surface reaction W(CO)4_ads → W(CO)3_ads + CO_ads over W(110) / rev-vdW-DF2 / tungsten-oxygen distance in the activated complex (bond being broken) 2.41 angstrom / absolute value of the transition-state imaginary frequency, frozen slab 32 cm^-1 / q_Bader(ads) at the TS -2.00 e / ΔE_ZPE‡ for the forward reaction 0.00 eV